{"formula": "Zn-doped AlP (F-43m, 7.6×10²⁰ cm⁻³, 3.12% of Al sites substituted)", "case": "periodic array of neutral dopants, at the undoped r2SCAN lattice, no spin-orbit coupling", "xc": "HSE06 on r2SCAN geometries", "remark": "this method missed its lab check", "free-hole optical mass m_opt [m₀]": 0.619, "bare plasma frequency ωp [eV]": 1.30}
{"formula": "tellurobismuthite (bismuth telluride)", "case": "La_Bi, with the pure elements as reservoirs", "xc": "rev-vdW-DF2 with HSE06 band edges", "remark": "not checked against measurements", "defect formation enthalpy with the Fermi energy at midgap [eV]": -2.89, "ground-state defect charge for EF − EV = Eg/2 [e]": 0.00}